DFT results

Within r2SCAN on r2SCAN+rVV10 geometries, a C atom (bonded to H and 2 C, and to Ru of the surface; C-C 1.44 to 1.46 Å, C-surface Ru 2.24 Å) of intact adsorbed Ru(acac)3 on Ru(0001) (clean surface) (coverage 0.63 per nm²) (remark: partly dissociated, with a bond stretched by over 18%) is found to have a C Bader charge (ground state) of -0.13 e, a QTAIM charge of C in the presence of the core hole, including the hole's charge of -1.19 e and a screening electrons gained by the adsorbate with the core hole (Bader count, which overstates charge transfer) of 0.87. Within r²SCAN, interstitial Pt in 4H-SiC (space group P63mc) (4H polytype, charge +2, atom: C with 2 Si at 1.79 to 1.86 Å and 1 Pt at 1.84 Å, 1.8 Å from the defect) is found to have a net Bader charge on C in the ground state of -1.39 e. Within r2SCAN on r2SCAN+rVV10 geometries, a C atom (bonded to 3 H and O) of intact adsorbed MeOH on clean amorphous HfO2 surface (coverage 0.84 per nm²) (remark: one small patch, and a learned potential made the glass; at best metastable, as a reacted form is lower) is found to have a C Bader charge (ground state) of 0.41 e, a QTAIM charge of C in the presence of the core hole, including the hole's charge of -0.60 e and a screening electrons gained by the adsorbate with the core hole (Bader count, which overstates charge transfer) of 0.15. Within r2SCAN on r2SCAN+rVV10 geometries, a C atom (bonded to 3 H and N; one of 4 alike) of intact adsorbed Zr(NEtMe)4 on dried amorphous SiO2, with strained, exposed Si and 1.4 free OH per nm² (coverage 0.69 per nm²) (remark: one small patch, and a learned potential made the glass; the surface is metastable, as it has a lower form; at best metastable, as a reacted form is lower) is found to have a C Bader charge (ground state) of 0.52 e, a QTAIM charge of C in the presence of the core hole, including the hole's charge of -0.76 e, a screening electrons gained by the adsorbate with the core hole (Bader count, which overstates charge transfer) of 0.08 and a spread of the C 1s initial-state shifts across like atoms (highest minus lowest) of 0.64 eV. A C atom (in C4H11O3P; bonded to 2 H, C and P) of reacted BuPO3H2 (bonded to the surface, from which Cl came loose) on dimerized Si(100) (2×1) with a monolayer of Cl, one on each dimer atom (coverage 0.42 per nm²) was studied in r2SCAN on r2SCAN+rVV10 geometries (remark: other products may be lower), where its C Bader charge (ground state) equals -0.67 e, its QTAIM charge of C in the presence of the core hole, including the hole's charge equals -1.41 e and its screening electrons gained by the adsorbate with the core hole (Bader count, which overstates charge transfer) equals 0.14. Within r2SCAN on r2SCAN+rVV10 geometries, a C atom (bonded to 2 H and 2 C; one of 5 alike) of intact adsorbed (1,5-cyclooctadiene)(ethylcyclopentadienyl)iridium on Ir(111), with a quarter layer of O in fcc hollows (2×2) (coverage 0.98 per nm²) (remark: the hole is probably overscreened in this small cell; a charge-transfer final state, so the main line may lie higher) is found to have a QTAIM charge of C in the presence of the core hole, including the hole's charge of -1.07 e and a screening electrons gained by the adsorbate with the core hole (Bader count, which overstates charge transfer) of 0.56. A C atom (in CHO2; bonded to H and 2 O) of reacted HCOOH (split into CHO2 (on La) and H (on O)) on bare hexagonal La2O3(0001) (coverage 0.83 per nm²) was studied in r2SCAN on r2SCAN+rVV10 geometries (remark: other products may be lower; a little less sure, as it converged slowly), where its QTAIM charge of C in the presence of the core hole, including the hole's charge equals 0.48 e and its screening electrons gained by the adsorbate with the core hole (Bader count, which overstates charge transfer) equals 0.22. A C atom (in C4H11N2Zr; bonded to 3 H and N; one of 3 alike) of the adsorbed product of the step O-Zr(NMe2)3* → O-Zr(NMe2)(NMeCH2)* + HNMe2 (earlier: Zr(NMe2)4 binds at O-H and loses NMe2 as HNMe2) on hydroxylated monoclinic ZrO2 (-111) facet with 4.5 μ-OH groups per nm² (coverage 0.75 per nm²) was studied in r2SCAN on r2SCAN+rVV10 geometries (remark: the product may have lower forms), where its C Bader charge (ground state) equals 0.32 e, its QTAIM charge of C in the presence of the core hole, including the hole's charge equals -0.80 e, its screening electrons gained by the adsorbate with the core hole (Bader count, which overstates charge transfer) equals 0.17 and its spread of the C 1s initial-state shifts across like atoms (highest minus lowest) equals 0.42 eV. Within r2SCAN on r2SCAN+rVV10 geometries, a C atom (in C8H26N4Zr; bonded to 3 H and N; one of 8 alike) of reacted Zr(NMe2)4 (turned into C8H26N4Zr (with H2 from the slab, on O)) on hydroxylated anatase TiO2(001), with 4.7 terminal OH per nm² (coverage 0.78 per nm²) (remark: the real surface's full reconstruction is left out; other products may be lower) is found to have a C Bader charge (ground state) of 0.28 e, a QTAIM charge of C in the presence of the core hole, including the hole's charge of -0.79 e, a screening electrons gained by the adsorbate with the core hole (Bader count, which overstates charge transfer) of 0.10 and a spread of the C 1s initial-state shifts across like atoms (highest minus lowest) of 0.54 eV.